First-principles data

crystal & case & functional & remark & segregation energy from the same defect in bulk CoSi (negative if bound) [eV] \\
\hline
diffusion of the Si vacancy along the coincidence interface of B20 CoSi(001) with Ti(0001) & matched at 6:15 surface cells, rotated by 0°, Ti strained by 3.4% and -0.5% & RPBE & the same calculation in r2SCAN missed its lab check; an idealized interface; metastable, as the host can rebuild around the defect; not relaxed in its magnetic state; the interface was relaxed in a higher electronic state & -0.67 \\